DFT results

We ran r2SCAN+U on NiVF6 (P-1) and found that its maximum integrated spin magnetization within an atomic sphere is 1.75 Bohr magnetons.
When ordered Sr0.5Ca0.5VO3 (Pmc21) is calculated with r2SCAN+U, the maximum integrated spin magnetization within an atomic sphere is 0.75 Bohr magnetons, the average spin splitting in the highest 1 eV of occupied states is 0.005 eV, the average spin splitting within 1 eV above the conduction band minimum is 0.006 eV and the energy difference E_non-AM − EAM between the most stable non-altermagnetic and altermagnetic orders is 8.8 meV per magnetic atom.
We ran r2SCAN+U+rVV10 on Cs3Ag2NiCl9 (P-3m1) and found that its maximum integrated spin magnetization within an atomic sphere is 1.59 Bohr magnetons.
We ran r2SCAN on MnFeAl2 (Pmm2) and found that its maximum integrated spin magnetization within an atomic sphere is 3.11 Bohr magnetons.
We ran r2SCAN on RaZnCm2S5 (I4/mcm) and found that its maximum integrated spin magnetization within an atomic sphere is 6.70 Bohr magnetons, its average spin splitting in the highest 1 eV of occupied states is 0.033 eV, its average spin splitting within 1 eV above the conduction band minimum is 0.020 eV and its energy difference E_non-AM − EAM between the most stable non-altermagnetic and altermagnetic orders is 0.0 meV per magnetic atom.
We ran r2SCAN on Gd2Mn2O5S2 (I4/mmm) and found that its maximum integrated spin magnetization within an atomic sphere is 6.89 Bohr magnetons.
When Zr2Mn17 (Cm) is calculated with r2SCAN, the maximum integrated spin magnetization within an atomic sphere is 3.72 Bohr magnetons.
We ran r2SCAN on Zr6FeGa2 (P-62m) and found that its maximum integrated spin magnetization within an atomic sphere is 1.37 Bohr magnetons.
We ran r2SCAN+U on SrFe2(SeO3)4 (P2/m) and found that its maximum integrated spin magnetization within an atomic sphere is 4.02 Bohr magnetons.
When NaMnBrCl2 (Cmcm) is calculated with r2SCAN+U, the maximum integrated spin magnetization within an atomic sphere is 4.51 Bohr magnetons, the average spin splitting in the highest 1 eV of occupied states is 0.012 eV, the average spin splitting within 1 eV above the conduction band minimum is 0.010 eV and the energy difference E_non-AM − EAM between the most stable non-altermagnetic and altermagnetic orders is 0.1 meV per magnetic atom.
We ran r2SCAN on Mn5Al8 (I-43m) and found that its maximum integrated spin magnetization within an atomic sphere is 3.21 Bohr magnetons and its energy difference E_non-AM − EAM between the most stable non-altermagnetic and altermagnetic orders is -76 meV per magnetic atom.
When Sc8GaAl2 (Immm) is calculated with r2SCAN, the maximum integrated spin magnetization within an atomic sphere is 0.55 Bohr magnetons.